Relaxed structures from a DFT study of an As vacancy near the interface of Al2O3 on cation-terminated In0.5Ga0.5As(001)

They can include metastable forms and reference structures, such as a clean host or a free molecule. Learned potentials proposed many of the starting structures, and made any amorphous part.

A periodic cell (Al58As47Ga28H2In28O98, charge -2, net moment 1 μB), relaxed in r2SCAN:
261
Lattice="11.849 0 0 0 11.7451 0 0.4268 0.5867 31.418" pbc="T T T"
In 6.573 5.516 0.012
In 0.447 0.129 0.054
Ga 9.13 3.136 0.084
O 7.884 10.608 0.129
Ga 2.66 3.397 0.338
In 11.396 6.586 0.303
In 6.135 0.061 0.465
Ga 2.879 9.164 0.855
Ga 8.943 9.265 0.898
As 7.611 1.857 1.649
As 4.259 4.885 1.584
As 10.206 4.716 1.696
As 1.632 1.684 1.833
As 7.446 7.523 1.765
As 1.478 7.504 1.861
As 10.51 10.808 1.891
As 4.388 10.637 2.003
In 5.833 3.338 3.032
Ga 8.95 0.376 3.229
In 11.84 3.216 3.156
Ga 8.793 6.12 3.248
Ga 2.953 6.071 3.276
In 5.952 8.982 3.333
In 11.86 9.142 3.346
Ga 2.955 0.349 3.4
As 4.409 1.816 4.711
As 10.243 1.833 4.735
As 1.566 4.624 4.73
As 7.453 4.636 4.696
As 10.229 7.581 4.703
As 7.573 10.567 4.671
As 4.255 7.596 4.752
As 1.64 10.547 4.821
In 5.956 0.257 6.164
In 11.823 0.301 6.187
Ga 2.965 3.187 6.188
Ga 8.846 3.224 6.2
In 5.888 6.123 6.185
In 11.821 6.118 6.191
Ga 8.88 9.071 6.164
Ga 2.963 9.054 6.265
As 7.493 7.611 7.641
As 10.245 10.529 7.638
As 1.608 1.72 7.673
As 7.525 1.722 7.67
As 4.304 4.645 7.663
As 10.215 4.665 7.683
As 1.582 7.562 7.683
As 4.361 10.524 7.665
Ga 2.969 0.21 9.123
Ga 8.894 0.241 9.121
In 5.908 3.18 9.13
In 11.846 3.193 9.145
Ga 2.93 6.067 9.147
Ga 8.834 6.135 9.126
In 11.819 9.046 9.122
In 5.895 9.027 9.175
As 4.339 1.672 10.582
As 10.262 1.692 10.6
As 7.455 4.683 10.609
As 4.304 7.496 10.621
As 10.234 7.561 10.581
As 1.603 10.471 10.583
As 7.522 10.515 10.588
As 1.589 4.631 10.653
Ga 8.88 3.22 12.006
Ga 8.86 9.015 12.036
In 5.963 0.253 12.081
Ga 2.983 3.095 12.071
In 11.816 6.123 12.117
Ga 2.879 8.909 12.063
In 11.893 11.963 12.066
In 5.843 6.054 12.21
As 4.315 10.409 13.377
As 7.564 1.787 13.512
As 10.234 4.591 13.531
As 10.271 10.463 13.458
As 1.598 1.699 13.558
As 7.546 7.542 13.553
As 4.217 4.526 13.656
As 1.534 7.522 13.669
Ga 9.071 0.347 14.839
Ga 2.945 11.813 14.816
In 5.894 9.043 14.931
Ga 8.987 6.113 15.046
In 5.952 3.193 15.065
In 0.215 3.437 15.09
In 11.649 8.918 15.068
In 2.279 5.44 15.414
As 7.638 10.607 16.137
As 4.646 1.208 16.273
As 4.389 7.405 16.3
As 1.527 10.504 16.327
As 10.45 1.698 16.434
As 7.625 4.567 16.556
As 10.396 7.303 16.723
Ga 2.953 8.907 17.526
Ga 8.84 9.007 17.476
In 6.377 6.543 17.73
In 0.381 0.457 17.986
Ga 8.948 2.899 17.957
In 6.509 11.957 18.039
Ga 3.493 1.911 18.155
Ga 2.069 5.73 18.154
O 1.629 7.626 18.238
O 7.371 8.228 18.42
O 1.686 2.077 18.564
O 7.963 1.522 18.904
O 4.454 3.272 19.006
H 9.7 3.744 19.021
O 3.266 9.907 18.976
O 8.801 10.21 19.089
O 3.493 5.973 19.508
O 4.077 0.832 19.632
O 1.012 4.732 19.616
Al 0.924 8.269 19.669
O 5.936 10.551 19.701
Al 4.753 4.782 19.781
O 6.151 5.864 19.778
O 11.351 9.259 19.813
Al 7.294 9.392 19.753
Al 1.289 3.016 20.002
O 11.726 11.724 19.964
Al 10.217 10.688 20.103
Al 4.143 10.849 20.082
Al 8.095 1.487 20.719
Al 4.473 2.279 20.696
O 11.598 2.574 20.745
O 11.875 7.084 20.678
O 6.357 2.189 20.912
O 2.29 8.306 20.851
Al 3.213 6.857 20.994
O 9.674 0.573 21.092
O 2.692 2.98 21.107
Al 0.568 5.532 21.13
O 7.232 8.294 21.198
Al 6.298 6.749 21.331
O 4.875 4.047 21.406
O 8.643 3.13 21.47
Al 10.95 8.451 21.451
O 9.578 9.707 21.503
Al 11.524 0.884 21.586
O 3.289 10.623 21.752
Al 10.387 3.309 21.866
Al 6.828 3.699 21.908
O 2.221 5.684 21.933
O 7.458 11.924 21.906
O 4.654 6.974 21.96
O 11.042 4.95 22.11
O 4.416 1.165 22.195
O 7.036 5.47 22.326
Al 2.206 9.281 22.349
O 1.345 0.947 22.351
Al 3.132 4.13 22.448
O 9.869 7.456 22.483
Al 8.468 8.636 22.538
O 0.384 9.144 22.509
Al 6.104 1.076 22.607
Al 9.079 11.481 22.774
Al 2.948 12.079 22.817
O 10.947 11.503 23.033
O 11.11 2.355 23.18
O 6.62 2.707 23.352
Al 10.372 6.044 23.398
O 1.668 3.792 23.595
O 2.909 8.129 23.558
O 4.22 4.803 23.694
O 8.577 10.007 23.73
Al 1.139 2.085 23.754
Al 3.841 6.602 23.821
O 7.612 7.717 23.845
Al 11.903 10.306 23.829
O 8.925 1.193 23.907
Al 7.411 5.998 24.002
O 1.893 10.406 24.017
O 9.062 5.183 24.172
O 2.879 1.337 24.324
O 6.273 0.461 24.361
O 11.807 6.384 24.39
Al 7.428 1.78 24.589
Al 1.233 5.136 24.726
Al 10.404 1.677 24.839
O 5.285 6.836 24.777
Al 2.462 9.022 25.032
Al 8.203 8.954 25.132
O 12.175 1.438 25.181
Al 5.127 4.729 25.236
O 6.898 4.828 25.209
O 2.673 5.985 25.242
O 11.084 9.586 25.211
O 6.392 9.557 25.409
O 9.519 7.589 25.544
O 10.332 3.36 25.718
Al 8.641 4.147 25.658
Al 11.455 7.798 25.673
Al 6.129 11.243 25.842
Al 3.763 1.511 25.86
O 4.709 3.072 25.935
Al 5.431 8.181 25.935
O 7.91 2.541 26.045
O 1.302 8.343 26.145
O 9.815 0.496 26.226
O 3.766 8.82 26.17
O 1.096 4.327 26.298
O 4.625 11.839 26.505
O 8.642 9.716 26.709
Al 10.339 10.515 26.694
Al 0.805 1.061 26.81
O 4.603 5.384 26.907
Al 2.683 5.135 27.022
O 11.213 6.605 27.033
Al 9.446 6.674 27.049
O 12.154 11.187 27.042
O 2.456 1.524 27.092
Al 11.474 3.679 27.072
O 6.656 7.48 27.067
O 8.844 5.039 27.195
O 6.998 12.071 27.182
Al 8.535 1.252 27.325
Al 2.645 8.137 27.554
Al 4.934 3.679 27.714
O 11.61 2.077 27.824
O 1.967 6.491 27.961
Al 7.675 8.84 28.047
Al 5.693 6.337 28.123
O 3.176 3.835 28.189
O 10.868 9.464 28.21
O 4.229 7.6 28.325
Al 5.464 12.122 28.349
O 4.963 2.107 28.447
O 6.389 4.598 28.404
O 6.092 9.708 28.438
O 8.961 2.636 28.452
Al 12.159 6.231 28.452
O 8.918 7.471 28.46
Al 0.403 10.442 28.613
Al 3.128 1.981 28.746
Al 8.145 4.187 28.65
O 11.805 4.51 28.665
O 2.003 9.55 28.652
O 9.276 12.029 28.785
O 3.759 11.911 29.121
Al 10.57 1.454 29.18
Al 5.221 8.558 29.43
Al 10.028 8.487 29.475
O 8.473 9.511 29.517
O 6.201 7.1 29.731
O 11.482 7.212 29.682
Al 3.059 10.489 29.749
O 11.772 11.799 29.69
Al 8.114 11.169 29.792
O 6.56 12.045 29.816
O 1.757 2.147 29.88
Al 0.676 3.546 30.02
O 8.547 4.7 30.288
O 10.942 2.667 30.553
O 4.181 9.368 30.573
H 4.098 3.3 30.762
O 1.483 4.68 31.07
O 10.429 8.794 31.21
O 2.138 10.793 31.212

A periodic cell (Al58As47Ga28H2In28O98, charge +1), relaxed in r2SCAN:
261
Lattice="11.849 0 0 0 11.7451 0 0.4268 0.5867 31.418" pbc="T T T"
In 0.468 0.124 0.048
In 6.515 5.635 0.012
Ga 9.09 3.145 0.1
O 7.879 10.599 0.136
Ga 2.66 3.324 0.249
In 11.434 6.591 0.269
In 6.131 0.054 0.47
Ga 2.896 9.161 0.836
Ga 8.972 9.272 0.851
As 4.384 4.734 1.528
As 7.651 1.806 1.663
As 10.254 4.706 1.668
As 7.53 7.461 1.748
As 1.682 1.663 1.826
As 1.546 7.458 1.828
As 10.553 10.773 1.884
As 4.414 10.607 2.003
In 5.92 3.249 3.086
In 11.888 3.199 3.126
Ga 9.02 0.348 3.227
Ga 3.095 6.068 3.197
Ga 8.875 6.06 3.248
In 5.988 8.942 3.289
In 0.072 9.097 3.318
Ga 2.999 0.323 3.394
As 1.68 4.61 4.646
As 7.633 10.514 4.631
As 4.458 1.766 4.726
As 10.306 1.814 4.728
As 7.519 4.606 4.703
As 10.29 7.55 4.686
As 4.33 7.565 4.746
As 1.681 10.518 4.802
In 6.026 0.203 6.143
In 11.924 6.091 6.13
Ga 8.943 9.041 6.144
In 11.879 0.273 6.171
Ga 3.027 3.176 6.162
Ga 8.912 3.197 6.194
In 5.965 6.1 6.181
Ga 3.014 9.042 6.239
As 1.664 1.707 7.647
As 10.303 4.65 7.643
As 7.565 7.589 7.639
As 10.296 10.508 7.629
As 7.583 1.687 7.657
As 4.372 4.626 7.652
As 1.639 7.552 7.663
As 4.413 10.506 7.656
Ga 3.024 0.217 9.098
Ga 8.944 0.213 9.11
In 5.969 3.15 9.11
In 11.895 3.164 9.108
Ga 3.006 6.071 9.107
Ga 8.929 6.114 9.096
In 5.955 9.011 9.147
In 11.868 9.026 9.104
As 4.377 1.68 10.592
As 10.32 1.678 10.595
As 1.641 4.629 10.597
As 7.543 4.657 10.584
As 4.364 7.49 10.609
As 10.306 7.531 10.594
As 1.652 10.474 10.564
As 7.57 10.493 10.58
Ga 3.021 3.164 12.03
Ga 8.93 3.184 11.995
Ga 2.942 8.922 12.024
Ga 8.91 8.991 12.013
In 6.012 0.245 12.052
In 11.934 6.105 12.094
In 11.932 11.938 12.054
In 5.929 6.044 12.156
As 4.346 10.42 13.357
As 10.294 10.446 13.45
As 7.598 1.773 13.51
As 10.288 4.645 13.542
As 7.61 7.507 13.545
As 1.703 1.709 13.559
As 4.299 4.538 13.636
As 1.576 7.57 13.657
In 5.957 9.05 14.846
Ga 9.004 11.989 14.833
In 11.615 2.855 14.855
Ga 3.016 11.792 14.857
In 5.973 3.151 15.07
Ga 9.015 6.127 15.116
In 11.629 8.892 15.07
In 2.815 5.911 15.426
As 7.6 10.573 16.175
As 4.662 1.203 16.297
As 1.521 10.489 16.275
As 7.658 4.524 16.543
As 4.569 7.59 16.491
As 10.344 1.441 16.598
As 10.42 7.313 16.775
Ga 8.859 9.028 17.524
Ga 2.912 8.965 17.566
In 6.514 6.474 17.812
Ga 8.909 2.864 18.007
Ga 1.976 5.728 18.13
In 6.471 11.932 18.092
In 0.491 12.074 18.088
Ga 3.488 1.916 18.168
O 1.608 7.63 18.205
O 7.422 8.204 18.463
O 1.67 2.057 18.551
O 7.903 1.52 18.933
O 4.434 3.285 18.985
H 9.715 3.712 19.017
O 3.106 10.036 18.979
O 8.757 10.256 19.09
O 3.436 5.961 19.441
O 0.965 4.731 19.54
O 4.098 0.841 19.628
Al 0.884 8.281 19.645
O 5.876 10.498 19.685
Al 4.703 4.783 19.784
O 6.115 5.85 19.799
O 11.315 9.279 19.769
Al 7.28 9.386 19.788
Al 1.25 3.008 19.985
O 11.702 11.734 20.018
Al 10.178 10.712 20.129
Al 4.095 10.859 20.106
O 11.825 7.082 20.619
Al 4.443 2.284 20.719
O 11.562 2.599 20.74
Al 8.044 1.5 20.757
O 2.259 8.303 20.811
O 6.315 2.212 20.936
Al 3.156 6.837 20.958
O 9.628 0.585 21.104
O 2.651 2.979 21.079
Al 0.503 5.526 21.089
O 7.186 8.291 21.218
O 4.811 4.056 21.406
Al 6.252 6.751 21.357
Al 10.908 8.444 21.426
O 8.602 3.145 21.479
O 9.533 9.682 21.469
Al 11.485 0.916 21.638
O 3.256 10.618 21.749
Al 10.345 3.322 21.873
Al 6.793 3.712 21.939
O 2.156 5.661 21.871
O 4.591 6.953 21.924
O 7.407 11.938 21.929
O 10.992 4.964 22.098
O 4.368 1.16 22.209
Al 2.172 9.269 22.327
O 1.315 0.959 22.371
Al 3.081 4.133 22.436
O 6.979 5.48 22.358
O 9.841 7.457 22.474
Al 8.444 8.639 22.547
O 0.35 9.145 22.473
Al 6.053 1.083 22.651
Al 9.034 11.515 22.807
Al 2.902 12.055 22.849
O 10.903 11.502 23.032
O 11.07 2.348 23.169
O 6.569 2.719 23.379
Al 10.319 6.052 23.41
O 2.872 8.12 23.534
O 1.632 3.801 23.59
O 4.175 4.801 23.691
O 8.563 10.022 23.723
Al 1.121 2.094 23.775
Al 3.816 6.603 23.826
Al 11.868 10.3 23.807
O 8.884 1.222 23.928
O 7.599 7.74 23.859
Al 7.324 6.032 24.044
O 1.867 10.405 23.989
O 9.002 5.214 24.201
O 6.236 0.478 24.396
O 2.841 1.324 24.351
O 11.767 6.394 24.384
Al 7.386 1.803 24.624
Al 1.196 5.153 24.72
O 5.299 6.856 24.72
Al 10.361 1.71 24.866
Al 2.435 9.017 25.012
Al 8.193 8.979 25.136
O 12.134 1.485 25.2
Al 5.086 4.668 25.223
O 6.847 4.824 25.233
O 2.639 6.005 25.225
O 11.059 9.601 25.203
O 6.383 9.579 25.414
O 9.494 7.614 25.558
O 10.291 3.394 25.736
Al 8.592 4.176 25.689
Al 11.423 7.811 25.671
Al 3.727 1.49 25.885
O 4.673 3.048 25.947
Al 5.425 8.191 25.898
Al 6.112 11.253 25.877
O 7.878 2.564 26.078
O 1.276 8.358 26.138
O 3.75 8.803 26.142
O 9.781 0.534 26.252
O 1.07 4.342 26.294
O 4.601 11.834 26.544
O 8.625 9.745 26.713
Al 10.319 10.543 26.687
Al 0.767 1.088 26.823
O 4.564 5.384 26.872
Al 2.653 5.144 27.008
O 11.183 6.602 27.022
O 12.122 11.211 27.038
O 2.422 1.527 27.116
Al 11.448 3.704 27.076
Al 9.416 6.684 27.053
O 6.625 7.492 27.061
O 8.782 5.063 27.239
O 6.975 12.095 27.214
Al 8.5 1.3 27.365
Al 2.626 8.148 27.535
Al 4.89 3.691 27.719
O 11.571 2.105 27.845
O 1.951 6.505 27.948
Al 7.668 8.86 28.044
Al 5.64 6.353 28.096
O 3.138 3.85 28.193
O 10.856 9.476 28.198
O 4.209 7.608 28.323
O 6.313 4.635 28.434
Al 12.146 6.245 28.428
O 6.094 9.725 28.441
Al 5.44 12.148 28.366
O 4.937 2.128 28.466
O 8.867 2.69 28.53
O 8.897 7.483 28.47
O 1.991 9.565 28.639
Al 0.39 10.453 28.599
Al 8.056 4.239 28.706
O 11.783 4.532 28.671
Al 3.102 1.992 28.758
O 9.257 12.07 28.812
Al 10.567 1.458 29.21
O 3.735 11.936 29.151
Al 5.206 8.579 29.408
Al 10.027 8.499 29.459
O 8.473 9.525 29.523
O 6.176 7.114 29.732
O 11.472 7.214 29.667
Al 3.042 10.496 29.742
O 11.768 11.809 29.696
Al 8.097 11.181 29.791
O 6.539 12.052 29.836
O 1.732 2.168 29.905
Al 0.647 3.569 30.019
O 8.331 4.757 30.428
O 10.903 2.709 30.561
O 4.177 9.381 30.56
H 4.12 3.265 30.687
O 1.494 4.68 31.075
O 10.463 8.803 31.191
O 2.131 10.777 31.221

A periodic cell (Al58As47Ga28H2In28O98, charge -1), relaxed in r2SCAN:
261
Lattice="11.849 0 0 0 11.7451 0 0.4268 0.5867 31.418" pbc="T T T"
In 6.51 5.632 0.027
In 0.461 0.125 0.064
Ga 9.087 3.145 0.105
O 7.863 10.593 0.137
Ga 2.664 3.316 0.261
In 11.422 6.593 0.277
In 6.12 0.057 0.473
Ga 2.889 9.165 0.844
Ga 8.959 9.269 0.858
As 4.377 4.729 1.531
As 7.642 1.808 1.661
As 10.243 4.706 1.67
As 1.671 1.663 1.832
As 1.535 7.461 1.826
As 7.518 7.46 1.754
As 10.541 10.768 1.887
As 4.405 10.609 2.008
In 5.907 3.242 3.103
In 11.871 3.194 3.139
Ga 9.006 0.343 3.235
Ga 3.075 6.059 3.205
Ga 8.858 6.057 3.261
In 5.972 8.938 3.303
In 0.056 9.091 3.333
Ga 2.982 0.316 3.408
As 1.659 4.604 4.648
As 7.617 10.513 4.629
As 4.44 1.758 4.73
As 10.289 1.809 4.729
As 7.501 4.605 4.71
As 10.273 7.541 4.691
As 4.31 7.553 4.739
As 1.664 10.512 4.81
In 6.006 0.192 6.161
In 11.859 0.269 6.192
Ga 3.002 3.165 6.178
Ga 8.895 3.189 6.209
In 5.934 6.089 6.202
In 11.898 6.076 6.153
Ga 8.92 9.035 6.156
Ga 2.992 9.02 6.252
As 7.533 7.589 7.634
As 10.274 10.498 7.626
As 1.643 1.699 7.658
As 7.562 1.683 7.653
As 4.336 4.614 7.656
As 10.278 4.637 7.657
As 1.619 7.53 7.666
As 4.396 10.48 7.652
Ga 3.004 0.182 9.111
Ga 8.925 0.21 9.123
In 5.941 3.141 9.121
In 11.882 3.161 9.15
Ga 2.962 6.038 9.146
Ga 8.886 6.108 9.11
In 11.85 9.013 9.113
In 5.927 8.994 9.182
As 4.368 1.642 10.571
As 10.29 1.664 10.593
As 1.618 4.608 10.647
As 7.492 4.657 10.58
As 4.331 7.467 10.617
As 10.265 7.535 10.573
As 1.631 10.446 10.564
As 7.548 10.492 10.584
Ga 8.905 3.198 12
Ga 8.886 8.99 12.033
In 5.987 0.228 12.085
Ga 3.011 3.07 12.065
In 11.842 6.098 12.118
Ga 2.903 8.887 12.061
In 11.921 11.934 12.062
In 5.876 6.021 12.2
As 4.333 10.389 13.375
As 1.621 1.676 13.548
As 7.582 1.772 13.505
As 10.254 4.572 13.525
As 7.566 7.521 13.544
As 10.292 10.442 13.452
As 4.24 4.505 13.646
As 1.552 7.507 13.664
Ga 9.087 0.328 14.832
Ga 2.965 11.796 14.819
In 5.907 9.016 14.928
Ga 9.004 6.096 15.045
In 5.968 3.176 15.068
In 0.235 3.414 15.083
In 11.668 8.903 15.072
In 2.298 5.427 15.417
As 7.643 10.595 16.126
As 4.65 1.203 16.281
As 4.395 7.387 16.302
As 1.541 10.494 16.328
As 10.455 1.685 16.427
As 7.639 4.558 16.553
As 10.403 7.293 16.722
Ga 2.962 8.895 17.531
Ga 8.842 9 17.474
In 6.388 6.531 17.733
In 0.384 0.45 17.981
Ga 8.955 2.888 17.956
In 6.519 11.947 18.033
Ga 3.487 1.91 18.16
Ga 2.055 5.73 18.155
O 1.623 7.627 18.236
O 7.372 8.223 18.42
O 1.678 2.078 18.566
O 7.953 1.526 18.906
O 4.441 3.276 19.008
H 9.715 3.727 19.018
O 3.296 9.894 18.974
O 8.792 10.214 19.078
O 3.48 5.977 19.505
O 4.065 0.837 19.641
O 0.997 4.735 19.617
Al 0.903 8.268 19.663
O 5.943 10.563 19.702
Al 4.74 4.787 19.781
O 6.141 5.865 19.781
O 11.337 9.265 19.808
Al 7.291 9.392 19.75
Al 1.276 3.019 20.003
O 11.712 11.729 19.958
Al 10.203 10.693 20.098
Al 4.146 10.854 20.085
Al 8.078 1.5 20.722
Al 4.459 2.286 20.701
O 11.854 7.087 20.676
O 11.587 2.579 20.759
O 2.269 8.314 20.845
O 6.342 2.203 20.921
Al 3.195 6.866 20.987
O 9.659 0.584 21.092
O 2.677 2.986 21.109
Al 0.549 5.537 21.13
O 7.217 8.301 21.199
Al 6.283 6.757 21.33
O 4.857 4.059 21.409
Al 10.934 8.457 21.449
O 8.629 3.143 21.475
O 9.562 9.712 21.495
Al 11.513 0.884 21.574
O 3.274 10.636 21.751
Al 10.372 3.317 21.874
Al 6.815 3.715 21.912
O 2.204 5.694 21.932
O 7.446 11.949 21.924
O 4.635 6.982 21.956
O 11.021 4.961 22.115
O 4.401 1.18 22.208
O 7.019 5.486 22.338
Al 2.19 9.292 22.341
O 1.324 0.96 22.359
Al 3.117 4.14 22.445
O 9.851 7.468 22.489
Al 8.453 8.652 22.537
O 0.368 9.155 22.506
Al 6.089 1.098 22.621
Al 9.067 11.508 22.781
Al 2.93 12.09 22.82
O 10.933 11.521 23.029
O 11.088 2.388 23.207
O 6.606 2.731 23.363
Al 10.349 6.054 23.399
O 1.653 3.806 23.598
O 2.895 8.143 23.553
O 4.202 4.815 23.694
O 8.57 10.028 23.728
Al 1.111 2.103 23.756
Al 3.828 6.615 23.805
Al 11.888 10.321 23.821
O 8.913 1.211 23.928
O 7.597 7.743 23.855
Al 7.382 6.023 24.014
O 1.877 10.418 24.017
O 9.038 5.214 24.204
O 2.855 1.343 24.335
O 6.257 0.49 24.382
O 11.784 6.403 24.392
Al 7.416 1.807 24.601
Al 1.212 5.155 24.718
O 5.275 6.855 24.761
Al 10.381 1.717 24.86
Al 2.446 9.032 25.026
Al 8.195 8.984 25.13
O 12.152 1.482 25.2
Al 5.104 4.737 25.231
O 6.871 4.853 25.228
O 2.652 6.003 25.235
O 11.068 9.613 25.212
O 6.383 9.588 25.418
O 9.499 7.623 25.56
Al 8.604 4.18 25.692
Al 11.432 7.819 25.669
O 10.297 3.395 25.755
Al 3.741 1.524 25.865
O 4.68 3.09 25.945
Al 5.423 8.202 25.909
Al 6.122 11.273 25.861
O 7.884 2.568 26.064
O 1.284 8.363 26.148
O 3.753 8.826 26.168
O 9.795 0.541 26.262
O 1.073 4.352 26.299
O 4.616 11.864 26.529
O 8.629 9.75 26.711
Al 10.325 10.549 26.686
Al 0.784 1.092 26.821
O 4.571 5.407 26.897
Al 2.659 5.156 27.006
O 11.188 6.615 27.026
O 12.137 11.217 27.046
O 2.437 1.543 27.106
Al 11.459 3.705 27.081
Al 9.421 6.694 27.052
O 6.623 7.508 27.077
O 8.787 5.075 27.241
O 6.985 12.099 27.212
Al 8.507 1.311 27.36
Al 2.63 8.156 27.546
Al 4.895 3.707 27.716
O 11.586 2.105 27.85
O 1.956 6.512 27.955
Al 7.669 8.872 28.041
Al 5.643 6.368 28.113
O 3.142 3.861 28.194
O 10.86 9.485 28.201
O 4.208 7.62 28.344
O 6.318 4.646 28.441
Al 12.149 6.25 28.432
Al 5.447 12.161 28.356
O 4.944 2.141 28.46
O 8.864 2.702 28.521
O 8.9 7.492 28.47
O 6.097 9.737 28.45
Al 0.396 10.457 28.605
Al 8.06 4.25 28.707
O 11.786 4.537 28.676
O 1.995 9.571 28.65
Al 3.109 2.004 28.752
O 9.258 12.085 28.821
O 3.742 11.943 29.139
Al 10.582 1.454 29.213
Al 5.212 8.592 29.42
Al 10.028 8.508 29.46
O 8.478 9.538 29.515
O 6.18 7.125 29.746
O 11.474 7.222 29.668
Al 3.05 10.509 29.747
O 11.77 11.808 29.703
Al 8.094 11.192 29.792
O 6.539 12.066 29.832
O 1.734 2.165 29.895
Al 0.653 3.568 30.02
O 8.335 4.763 30.428
O 10.906 2.708 30.558
O 4.183 9.396 30.568
H 4.11 3.243 30.692
O 1.501 4.675 31.074
O 10.452 8.805 31.191
O 2.135 10.788 31.221
